Calculated properties

We ran r²SCAN on NiSb2F12 [No. 122] and found that its net moment is 0.1 μB per atom.
When Pb2SO5 [C2/m] (-3% uniaxial strain along [010]) is calculated with PBE, the longest distance from Pb to its first shell of neighbours is 2.800 Å and the mean transverse strain is 0.687 %.
We ran PBEsol on CdInGaO4 [No. 160] (same cell size and shape as CdInAlO4) (remark: doubtful) and found that its hole mass (harmonic mean over directions) is 1.050 m_e.
When an ultrathin sheet of ordered W0.5Mo0.5Se2 (uniaxial strain εyy = +3.6%, y in-plane and ⊥ shortest lattice vector) is calculated with PBEsol, the lattice constant a is 3.249 Å, the lattice constant b is 5.866 Å, the mean distance to the nearest neighbour is 2.520 Å, the height between the outermost atoms is 3.303 Å, the shortest distance from W to its first shell of neighbours is 2.522 Å and the longest distance from W to its first shell of neighbours is 2.543 Å.
When InAlPSb [R3m] is calculated with r²SCAN, the bulk modulus is 61 GPa.
We ran RPBE on Na2MgHg [P63/mmc] and found that its bulk modulus is 16 GPa.
When Zn5HgS6 [No. 156] is calculated with PET-OMat-S (machine-learned potential), the elastic constant C44 is 28.37 GPa, the Poisson's ratio (Hill average) is 0.296, the longitudinal speed of sound in a polycrystal is 4.747 km/s, the transverse speed of sound in a polycrystal is 2.556 km/s and the elastic Debye temperature is 306.8 K.
We ran LDA on ZnNiO2 [R-3m] and found that its net moment is 0.0 μB per atom.
When GeSi5C6 [No. 156] (same cell size and shape as PbSi5C6) is calculated with GFN1-xTB (tight binding), the calculated smallest direct gap is 2.950 eV.
We ran LDA on cubic CsPbBr3 [Pm-3m] (-1.5% uniaxial strain along [110]) and found that its calculated band gap is 1.4 eV.
We ran PBE on ScInAlN3 [No. 44] (-1.5% axial strain in the [100] direction) and found that its lattice constant a is 3.080 Å, its lattice constant b is 4.559 Å, its lattice constant c is 9.403 Å, its density is 5.753 g/cm³, its mean distance to the nearest neighbour is 2.124 Å and its shortest distance from Sc to its first shell of neighbours is 2.140 Å.
When antiperovskite La3InC is calculated with PET-MAD-S 1.6 (machine-learned potential), the longitudinal speed of sound in a polycrystal is 4.339 km/s, the transverse speed of sound in a polycrystal is 2.433 km/s and the elastic Debye temperature is 264.7 K.
When BaFe2PBi [I4mm] is calculated with PBE, the net moment is 0.1 μB per atom.
We ran EAM (force field) on CoAl2 [No. 164] (remark: doubtful: it relaxed to a cell whose proportions differ from the given one's by over 8%; without LO-TO splitting) and found that its top optical phonon is 285 cm⁻¹.
When ordered Mg0.25Cd0.5Zn0.25S [No. 156] (uniaxially strained by +2% along [1-100], zero transverse strain) is calculated with mBJ, the hole mass (harmonic mean over directions) is 0.751 m_e.
We ran HSE06@PBE on KI [No. 194] (pressurized to 3 GPa) and found that its calculated band gap is 5.0 eV. Experiment gives KI (B1 (NaCl-type), Fm-3m) at ambient pressure a band gap of 6.2 eV.